Simulation summary

HSE06 predicts that Mg2CaH6 [P4/mmm] ((110) plane strained biaxially by +0.8%) has a computed minimum direct band gap of 3.464 eV.

PBEsol gives silver indium telluride (AgInTe2) [I-42d] ((100) plane strained biaxially by -0.8%) a lowest optical phonon frequency at Γ (imaginary shown as negative) of 29.52 cm^-1.

optPBE-vdW predicts that GaAu2Y2 [Cmmm] (remark: without LO-TO splitting) has a highest Γ-point phonon frequency of 164 cm^-1.

PBEsol gives Al2CuCo [P4/mmm] a density of states N(E) averaged over approximately EF ± 0.2 eV of 0.528 states/eV per atom, a ⟨vF⟩ of 4.687 10⁵ m/s, an isotropic shear modulus μ (Hill approximation) of 71.27 GPa, a Hill-averaged Young's modulus of 186.6 GPa, a single-crystal elastic constant C11 of 299.4 GPa and a single-crystal elastic constant C12 of 51.55 GPa.

BEEF-vdW predicts that Cs2OsO2F4 [C2/m] has a V/N of 21.0 Å^3/atom.

PBEsol predicts that cubic hafnium(IV) nitride [I-43d] (-1.5% [110] uniaxial strain) (remark: doubtful) has a static εr of 35.5. In experiments on Hf3N4 (amorphous), the static permittivity is 30 (film, grown by atomic layer deposition).

PBEsol+SOC predicts that RuSrBa2O6 [I4/m] (remark: not the ground state) has a density of states N(E) averaged over approximately EF ± 0.2 eV of 0.534 states/eV per atom, a maximum site-projected spin moment of 1.222 Bohr magnetons and a maximum absolute m_orb over all atomic sites of 0.066 Bohr magnetons.

MACE-MPA-0 (machine-learned potential) gives Pb5SnPt6 [R32] an isotropic shear modulus μ (Hill approximation) of 27.77 GPa, a Hill-averaged Young's modulus of 75.33 GPa, a highest Γ-point phonon frequency of the simulation cell of 149.6 cm^-1, a ΔE_mix vs. P63/mmc PtSn and P63/mmc PtPb of -1.094 meV atom⁻¹, a Poisson's ratio from the Hill-averaged bulk and shear moduli of 0.356 and a polycrystalline longitudinal elastic wave velocity vl of 2.961 km/s.

r²SCAN gives Sn2GeSi5 [P3m1] a V/N of 23.9 Å^3/atom.

r²SCAN predicts that CuNbAl2 [P4/mmm] has a density of states N(E) averaged over approximately EF ± 0.2 eV of 0.258 states/eV per atom, a ⟨vF⟩ of 6.062 10⁵ m/s, a ħω_p (directional average) of 4.760 eV, an intraband plasma frequency ωp (E ∥ ab) of 4.734 eV, a c-axis Drude plasma frequency of 4.812 eV and an orientationally averaged ρλ figure of merit of 17.12 10⁻¹⁶ Ω m².

SevenNet-l3i5 (machine-learned potential) gives Sr3GeO5 [P-43m] a V/N of 17.0 Å^3/atom.

optPBE-vdW gives PbSiO3 [Pm-3m] a lowest optical phonon frequency at Γ (imaginary shown as negative) of 115.4 cm^-1.

PBEsol predicts that TaZnGaGe [I-4m2] has a density of states N(E) averaged over approximately EF ± 0.2 eV of 0.393 states/eV per atom, a ⟨vF⟩ of 4.470 10⁵ m/s, an isotropic shear modulus μ (Hill approximation) of 76.47 GPa, a Hill-averaged Young's modulus of 194.6 GPa, a single-crystal elastic constant C11 of 237.0 GPa and a single-crystal elastic constant C12 of 145.2 GPa.

PBEsol gives Tl2K2Se3S [Fmm2] a polycrystalline longitudinal elastic wave velocity vl of 2.597 km/s, a transverse acoustic velocity vT in polycrystalline form of 1.462 km/s and an elastic Debye temperature θD of 160.0 K.

r2SCAN+rVV10 predicts that HfIrPtNi [Pmmm] has a formation enthalpy of -0.85 eV per atom.

PET-OMat-S (machine-learned potential) gives Ga2Cu2SeS3 [C2] an isotropic shear modulus μ (Hill approximation) of 33.45 GPa, a Hill-averaged Young's modulus of 86.70 GPa, a highest Γ-point phonon frequency of the simulation cell of 329.9 cm^-1, a ΔE_mix vs. I-42d CuGaSe2 and I-42d CuGaS2 of 4.916 meV atom⁻¹, a Poisson's ratio from the Hill-averaged bulk and shear moduli of 0.296 and a polycrystalline longitudinal elastic wave velocity vl of 5.008 km/s.